Calculated properties

ordered SiTe1.5S0.5 (P1, triclinic); r2SCAN+D3(BJ) (remark: doubtful: the cell and its end members may not have kept one structure); energy of mixing from SiS2 and SiTe2 in the Ibam structure 25.62 meV/atom